First-principles data

Task: estimate the r²SCAN+rVV10 result for a shorted capacitor of wurtzite Al0.67Sc0.33N (0001) on Pt(111) and under Ti-ended TiN(111) (8 cation planes thick, ordered alloy with zigzag chains of the rarer cation, fcc Pt and rock-salt TiN strained to fit the film, abrupt single-domain model, polarized away from the top interface) (remark: not checked against measurements).
Answer: avg. out-of-plane polar cation–anion offset (bulk) 0.50 angstrom

Task: estimate the r²SCAN+rVV10 result for a WSi2(110)/FE-ZrO2(001) (Pca2_1)/WSi2(110) junction at zero bias (short circuit) (8 cation planes thick, tetragonal WSi2 strained to fit the film, abrupt single-domain model, polarization counted from cubic fluorite) (remark: not checked against measurements).
Answer: avg. out-of-plane polar cation–anion offset (bulk) 0.29 angstrom

Q: What does r²SCAN+rVV10 give for a shorted capacitor of wurtzite Al0.67Sc0.33N (0001) on Ti-ended TiN(111) and under Ru(0001) (8 cation planes thick, ordered alloy with zigzag chains of the rarer cation, rock-salt TiN and hcp Ru strained to fit the film, abrupt single-domain model, polarized toward the top interface) (remark: not checked against measurements)?
A: The avg. out-of-plane polar cation–anion offset (bulk) is 0.50 angstrom.

Q: What does r²SCAN+rVV10 give for a shorted capacitor of polar (Pca21) ZrO2 (001) between O-ended RuO2(100) electrodes (8 cation planes thick, rutile RuO2 strained to fit the film, abrupt single-domain model, polarization counted from cubic fluorite, polarity named as it started) (remark: not checked against measurements)?
A: The avg. out-of-plane polar cation–anion offset (bulk) is 0.29 angstrom.